Calculated properties

* a-InGaZnO (In:Ga:Zn = 3:2:1), O atom (bonded to 4 In at 2.12 to 2.31 Å), defect-free, melt-quenched sample 7: r²SCAN with semicore states (remark: such values missed their lab check; a learned potential made the glass) NQCC C_Q for ¹⁷O -1.89 MHz
* ZnTe (space group F-43m) doped with 5.6×10²⁰ cm⁻³ Sb occupying 3.12% of the Te sublattice, ordered neutral dopants, r2SCAN+rVV10 lattice parameters of the pristine host, spin-orbit coupling neglected: TASK on r²SCAN geometries (remark: not checked against measurements) energy shift upon doping of the lowest component of the split valence band maximum -0.491 eV, spectral weight (SW) of the lowest of the levels split from the top of the valence band 13 %, valence band edge shift due to doping (second split component from the bottom) 0.161 eV, spectral weight (SW) of the second lowest of the levels split from the top of the valence band 86 %
* second transition state (TS2) in the mechanism by which H<sub>3</sub>PO<sub>4</sub> cleaves the Si–O bond of Si(OSiH<sub>3</sub>)(OH)<sub>2</sub>-OSiH<sub>3</sub> (a cluster representing SiO<sub>2</sub>) in water, 4 further explicit waters, etchant at 1 mol/L, associative path; at this point: H transfer: ωB97M-V/SMD//B3LYP-D4 Wiberg bond order (WBO) of the silicon–oxygen bond to the leaving group 0.46, IAO-derived charge of the silicon center 1.86 e, q<sub>IAO</sub>(leaving O) -0.91 e
* aqueous [Hf(H2PO4)2(H2O)6]²⁺, dodecahedral, singlet, ligand bound by 2 phosphoryl O, protonated at phosphoryl O ×4; ligand, in any protonation state: phosphate: ωB97M-V/SMD//B3LYP-D4 with 12 explicit outer waters sum of IAO charges on the outer-shell water molecules 0.86 e
* MgZn7Se8 [F-43m], Ga on Mg's site, an ordered alloy: r²SCAN with HSE06 band edges + a hydrogenic model with r²SCAN's band mass (remark: the host's gap may be too narrow; this method missed its lab check) trap level E<sub>t</sub> − E<sub>v</sub> (+/0) 2.47 eV, trap depth E<sub>c</sub> − E<sub>t</sub> (+/0) 0.02 eV
* amorphous In-Zn oxide (In:Zn = 1:1), Zn atom (bonded to 3 O and 1 H; to 4 O without the defect; 1.78 Å from the defect) at an O vacancy with one H 2.3 Å away (charge -1; as H on metal; the missing O was bonded to 1 In and 3 Zn; the metals nearest to the vacant site are In at 1.9 Å, Zn at 2.0 Å, Zn at 2.2 Å, Zn at 2.2 Å and In at 3.0 Å): HSE06 on r²SCAN geometries (remark: such values missed their lab check; a learned potential made the glass; it may ionize in a larger cell; metals trap two of the electrons, and in HSE06 such forms are almost never as stable as charge +1) ⁶⁷Zn C_Q 22.3 MHz
* Co(acac)2 adsorbed on Co/Si-terminated CoSi(100) precovered with 10.2 H per nm², 1.56 nm² cell, acac: acetylacetonate: RPBE//rev-vdW-DF2 (remark: the same calculation in rev-vdW-DF2 missed its lab check on clean surfaces) adsorption energy, with more negative values meaning stronger binding 1.17 eV, adsorption energy difference from the bare surface (positive if weaker) 1.40 eV
* one adsorbed Cl atom on an Os(0001) substrate: r²SCAN+rVV10 (remark: this method missed its lab check on barriers) adatom migration barrier for hopping in the most favourable direction 0.201 eV